Calculated properties

* CH3CHOH adsorbed on Ru(0001) precovered with 1.9 chd per nm², 1.59 nm² cell, chd: 1,3-cyclohexadiene: r2SCAN+rVV10//rev-vdW-DF2 (remark: the same calculation in rev-vdW-DF2 missed its lab check on clean surfaces; the clean surface's cell may differ in width) change in adsorption energy from the clean surface (positive if weaker) 0.32 eV
* monoclinic Ga2O3, Ge_Ga-Ti_Ga, charge +1, spin 1/2, on the Ga site with 4 O at a mean 1.84 Å and the Ga site with 6 O at a mean 2.00 Å, about C1 symmetry, nucleus: Ga with 6 O at 1.93 to 2.04 Å, 3.11 Å from the atom with the most spin: PBEsol on HSE06 geometries quadrupole coupling eQVzz/h of ⁶⁹Ga 14.4 MHz, net spin on the atom (in its Voronoi cell) 0.012 electrons
* clean Al(111), Cl atom (bonded to W) of intact adsorbed WCl5, coverage 0.91 per nm²: PBEsol ΔSCF on r2SCAN+rVV10 geometries (remark: not checked against measurements; may be in another magnetic state; a charge-transfer final state, so the main line may lie higher) core-level Cl 2p3/2 binding-energy shift (relative to Cl bonded to H in gaseous HCl, after adding the adsorbate-free surface's work function) -5.89 eV
* SiH3Cl* dissociation to SiH2Cl* + H* on the Co/Si termination of CoSi(100), Cp-precovered at 1.9 nm⁻², 1.56 nm² cell: RPBE//rev-vdW-DF2 reverse activation barrier from the separately adsorbed products 0.53 eV, energy of the transition state relative to the gas-phase reactant -0.32 eV
* surface reaction CHC(O)O* + O* ⟶ CC(O)O* + OH* on the Rh(100) slab: r2SCAN+rVV10//rev-vdW-DF2 (remark: not checked against measurements) reaction energy (each species adsorbed separately) 0.07 eV
* AsH3 on clean monoclinic HfO2(001), coverage 0.95 per nm², intact: r2SCAN+rVV10 (remark: not checked against measurements; the surface is metastable, as it has a lower form) adsorption energy (negative if bound) -0.82 eV
* monoclinic ZrO2 [P21/c, no. 14], Pt_Zr center, net spin 0 μB at charge 0 and 1 μB at charge -1: HSE06 + one-dimensional multiphonon theory (remark: one charge is never the lowest (negative U); from an extrapolated curve; depends on where the coupling is taken; such values missed their lab check badly, and real capture can be far faster) direct multiphonon capture cross-section at 300 K (electron capture at charge 0) 2.1e-15 cm², direct multiphonon capture cross-section at 150 K (electron capture at charge 0) 2.3e-15 cm², direct multiphonon capture cross-section at 450 K (electron capture at charge 0) 2.2e-15 cm², direct multiphonon capture coefficient at 300 K (electron capture at charge 0) 1.4e-08 cm³/s, activation energy of the capture cross-section near 300 K (electron capture at charge 0) 0.00 eV
* bare Cu(110), ordered monolayer of the thiol C12H26S (R-SH → RS* + ½ H2, R = dodecyl), 4.46 molecules per nm², 2 per cell: rev-vdW-DF2 (remark: this kind of calculation missed its lab check; without the metal adatoms that real thiolates bind; such tilts were far too large) mean tilt of the tails from the surface normal 42.5 degrees
* N at the coincidence interface of Cu(111) with N-terminated wurtzite AlN(000-1), one solute atom per 0.72 nm², matched at 13:9 surface cells, rotated by 13.9°, AlN strained by -2.2% and -2.2%: DFT-r2SCAN (remark: this method missed its lab check; an idealized interface, with no sites tried inside the AlN; the cell's two interfaces act on each other across the thin layer; the fracture surfaces are metastable; the conductor would break within itself first) Rice-Wang change in the work of separation per solute atom (negative if embrittling) (solute on the Cu fracture surface) -0.40 eV, change in the work of separation per area (solute on the Cu fracture surface) -0.09 J/m²
* zb-ZnS(110), bare, etch step HF(g) → F (on 1 Zn) + H (on 1 S), with the surface's Zn-S parted (HF splitting its H-F bond, starting over Zn and S), 1.22 nm² cell: transition-state theory on RPBE//r2SCAN+rVV10 (remark: not checked against measurements) log10 of the rate of crossing the barrier in s⁻¹ (from the gas at 1 Torr, per free site, 25 °C) -6.6, log10 of the rate of crossing the barrier in s⁻¹ (from the gas at 1 Torr, per free site, 250 °C) -2.5, log10 of the rate of crossing the barrier in s⁻¹ (from the gas at 1 Torr, per free site, 600 °C) -0.3, log10 of the rate constant of crossing the barrier in s⁻¹ (from the adsorbed state, 25 °C) -0.2, log10 of the rate constant of crossing the barrier in s⁻¹ (from the adsorbed state, 250 °C) 5.3
* O vacancy with 2 added F atoms near the monoclinic HfO2(001)/amorphous SiO2 interface, 2.0 Å into the amorphous SiO2 from interface 1: DFT-HSE06 (remark: one site in one model; not checked against measurements) binding energy (positive if bound) relative to 2 separate atoms of interstitial F 4.7 Å into the amorphous SiO2 (Fermi level at the VBM of monoclinic HfO2) 4.86 eV, binding energy (positive if bound) relative to 2 separate atoms of interstitial F 4.7 Å into the amorphous SiO2 (Fermi level at mid-gap of monoclinic HfO2) 4.86 eV
* planar-constrained hexagonal h-GaN with 25% of the cations replaced by Ca and 12.5% by Nb, stress-free, one quasi-random Ga30Ca12Nb6N48 cell: HSE06 on r2SCAN+rVV10 geometries (remark: this method missed its lab check) theoretical band gap (counting any defect levels) 2.07 eV
* low-density amorphous structure of InGaZnO4 at 5.53 grams per cubic centimetre, O atom (bonded to 2 In and 1 Ga; to 2 In, 1 Ga and 1 Zn without the defect; 2.20 Å from the defect) at interstitial H (charge +1; as a hydroxyl; nearest metals Zn at 2.4 Å, Ga at 2.7 Å, Zn at 2.8 Å, Ga at 2.8 Å and Zn at 2.9 Å): DFT-r2SCAN (remark: such values missed their lab check; a learned potential made the glass; the sign means little, as η is near 1) quadrupole coupling C_Q of ¹⁷O 3.17 MHz, field-gradient asymmetry η 0.90
* α-cristobalite SiO2(101) with a single-silanol density of 4.9 nm⁻², band of the Si-O stretch of OH bonded to Si (mixed with the bend of OH bonded to Si; motion of the slab's own bonds; 6 modes per cell) at the reacting site before the step O-H* + SiMe2(NMe2)2 → O-SiMe(NMe2)2* + CH4, 1.6 nm² cell: DFT-PBEsol (remark: such values missed their lab check in r2SCAN+rVV10) harmonic wavenumber (intensity-weighted mean) 906 cm-1
* thermal ALD of molybdenum films on Mo(110) from MoOF4, with CO as the second reactant, doses: 10 Pa for 2 s then 100 Pa for 10 s, with 5 s purges: a mean-field microkinetic model on optB88-vdW//rev-vdW-DF2 (worse than guessing on published processes) (remark: this model missed its lab check; saturation is unsure, as dense layers rebuild the surface; no growth of Mo; that may be false, as this functional puts deposition too far uphill) net Mo growth per cycle (400 °C) 0.00 atoms/nm²
* aqueous SiH2F-GeH3 + OH⁻ reaction (Si–Ge cleavage, SiGe cluster model), 3 further explicit waters, etchant at 1 mol/L, associative path: r2SCAN-D4/SMD//B3LYP-D4 (remark: this method missed its lab check; rough, as its top isn't a saddle; ωB97M-V's barriers for Ge and SiGe are far above those from measured etch rates) Gibbs energy barrier at 25 °C (largest rise from the reactants or any minimum reached first) 30.0 kJ/mol, log10 of the Eyring rate per bond in s⁻¹ (25 °C, 1 mol/L of etchant) 7.5
* Si–O bond-breaking step in the wet etching of SiO2 (modeled by the Si(OSiH3)(OH)F-OSiH3 cluster) by aqueous HO2⁻ with retention of the etchant's O–O bond, 3 further explicit waters, etchant at 1 mol/L, associative path: PBE0-D3(BJ)/SMD//B3LYP-D4 (remark: this method missed its lab check) Gibbs energy barrier at 25 °C (largest rise from the reactants or any minimum reached first) 66.8 kJ/mol, log10 of the Eyring rate per bond in s⁻¹ (25 °C, 1 mol/L of etchant) 1.1
* reaction Ir(EtCp)* → Ir(cyclo[C(CH2CH2)CHCHCHCH])* + H* on Ir(100): harmonic transition-state theory on optB88-vdW//rev-vdW-DF2 (remark: the same calculation in rev-vdW-DF2 missed its lab check on barriers) log10 of the forward rate constant in s⁻¹ (200 °C) 5.7, log10 of the forward rate constant in s⁻¹ (300 °C) 6.8, log10 of the forward rate constant in s⁻¹ (400 °C) 7.5
* second intermediate along the pathway by which H3PO4 breaks the Y–O bond of YCl2(H2O)-OY(OH)2(H2O) (a cluster representing Y2O3) in water, 3 further explicit waters, etchant at 1 mol/L, a path on which the metal first binds the new group; at this point: with the bond whole and a new group other than water on the metal: ωB97M-V/SMD//B3LYP-D4 Y-O Wiberg bond order (bond to the leaving group) 0.46, intrinsic atomic orbital charge on the leaving O -0.81 e
* amorphous In-Ga oxide (In:Ga = 3:1), metal with a share of the trapped electrons at an O vacancy (charge 0): r2SCAN ΔSCF (remark: not checked against measurements; a learned potential made the glass; some sites may ionize in a larger cell; some sites aren't minima in HSE06) core-level Ga 2p binding-energy shift (relative to its element's mean in the defect-free film, mean over 14 sites where that is Ga) -0.48 eV, core-level Ga 2p binding-energy shift (relative to its element's mean in the defect-free film, lowest of 14 sites where that is Ga) -1.22 eV, core-level Ga 2p binding-energy shift (relative to its element's mean in the defect-free film, highest of 14 sites where that is Ga) -0.11 eV, scatter (1σ) of the core-level Ga 2p binding-energy shift (over 14 sites where that is Ga) 0.30 eV
* diamond (C), Zr_C center, net spin 1 μB at charge +1 and 0 μB at charge 0: DD-r2SCAN (remark: from an extrapolated curve; such barriers missed their lab check, and real ones can be far lower) classical capture barrier from the configuration-coordinate curves (hole capture at charge 0) 0.13 eV
* interstitial hydrogen near the interface between HfSiO4 and Si(001), 0.6 Å into the Si from interface 1, the upper (001) face of Si against HfSiO4, bonded to 1 O at charge +1, bonded to 2 Hf at charge -1: DFT-HSE06 (remark: one site in one model; one charge is only metastable; its depth differs with its charge; this method missed its lab check; includes rebonding) vertical level above valence band of Si (charge 0 to +1) 0.04 eV, relaxation energy after the vertical transition (charge 0 to +1) 1.90 eV, mass-weighted displacement ΔQ between the charge states (+1/0) 7.3 amu^½ Å
* ordered In0.25Al0.75P [P-43m, no. 215], Pd_In center, an ordered alloy, with the pure elements as reservoirs: DFT-HSE06 (remark: a hybrid suits this metal reservoir poorly; not checked against measurements) formation energy with Fermi level in mid gap 1.78 eV, most stable charge with Fermi level in mid gap -1 e, formation energy with Fermi level at valence band top (charge +1) 1.54 eV, formation energy with Fermi level at valence band top (charge 0) 1.92 eV, formation energy with Fermi level at valence band top (charge -1) 2.98 eV, formation energy with Fermi level at valence band top (charge -2) 4.83 eV
* hydroxylated wurtzite ZnO(0001), with 5.6 bridging OH per nm², Si atom (in C6H16NSi; bonded to 2 H and N, and to O of the surface) of reacted SiH3(NiPr2) (split into C6H16NSi (on O) and H (on Zn)), coverage 0.92 per nm²: HSE06 ΔSCF on r2SCAN+rVV10 geometries (remark: not checked against measurements; the slab has an unscreened polarization field; other products may be lower) core-level Si 2p3/2 binding-energy shift (relative to Si bonded to 3 H and N in gaseous SiH3(NiPr2)) -2.06 eV
* first transition state in the aqueous oxidation of the Si-H bond of SiF3-H by H2SO5, 3 further explicit waters, etchant at 1 mol/L, its parts already together, multistep oxidation; at this point: Si-O forms and H transfer: B3LYP-D4/C-PCM Si-H distance (bond to the leaving group) 1.460 Å, magnitude of the imaginary frequency 322 cm-1, Si-O distance (forming bond) 1.966 Å, angle between the forming bond and the bond to the leaving group 86 degrees
* insertion B(CH3)3(g) + GeH2(g) → CH3B(CH3)GeH2CH3(g): CCSD(T)//ωB97X-D3(BJ) reaction enthalpy at 298 K -135.2 kJ/mol
* a-InGaO (In:Ga = 1:2), O atom (bonded to 3 Ga; 3.59 Å from the defect) at interstitial H (charge +1; as a hydroxyl; nearest metals Ga at 2.5 Å, Ga at 2.6 Å, Ga at 2.8 Å, Ga at 2.9 Å and In at 3.1 Å): DFT-r2SCAN (remark: such values missed their lab check; a learned potential made the glass; includes a lasting rearrangement of the glass) quadrupole coupling C_Q of ¹⁷O 5.30 MHz, field-gradient asymmetry η 0.61
* lone cadmium atom on a free-standing one-layer InSe membrane with one missing Se atom in the top face: HSE06+rVV10 on r2SCAN+rVV10 geometries (remark: the same calculation in r2SCAN+rVV10 missed its lab check) energy relative to the free atom (at the transition state for passing through) 0.95 eV, energy relative to an adatom on the pristine sheet (at the transition state for passing through) 1.16 eV
* a-GaZnO (Ga:Zn = 2:1), O atom (bonded to 3 Ga at 1.88 to 1.93 Å), defect-free, quenched sample 7: r2SCAN with semicore states (remark: such values missed their lab check; a learned potential made the glass) quadrupole coupling C_Q of ¹⁷O 5.47 MHz
* symmetric Σ17 (530)[001] tilt boundary in bcc W with Cl atoms at the interface, 1.14 solute atoms per nm²: DFT-PBEsol (remark: the same calculation in r2SCAN missed its lab check) segregation energy from its most stable site in bulk W (negative if bound) (most stable site) -2.35 eV
* zinc-blende InP [F-43m], Se on P's site next to a vacancy of In, charge -1, spin 1/2, about Cs symmetry, nucleus: Se with 3 In at 2.64 to 2.66 Å, part of the defect, 4.17 Å from the atom with the most spin: DFT-HSE06 (remark: the isotropic part lacks core polarization; in a test radical the isotropic part was over 25% off the all-electron value) principal ⁷⁷Se hyperfine value (smallest in size) 0.24 MHz, principal ⁷⁷Se hyperfine value (middle in size) 0.37 MHz, principal ⁷⁷Se hyperfine value (largest in size) 5.02 MHz
* a-InZnO (In:Zn = 2:1), O atom (bonded to 4 In; 3.00 Å from the defect) at an O vacancy with one H 2.8 Å away (charge -1; as H on metal; the missing O was bonded to 3 In; the metals nearest to the vacant site are In at 1.4 Å, Zn at 2.0 Å, Zn at 2.4 Å, In at 2.5 Å and Zn at 3.2 Å): HSE06 on r2SCAN geometries (remark: such values missed their lab check; a learned potential made the glass; the structure isn't a minimum in HSE06; it may ionize in a larger cell; metals trap two of the electrons, and in HSE06 such forms are almost never as stable as charge +1) quadrupole coupling C_Q of ¹⁷O -2.17 MHz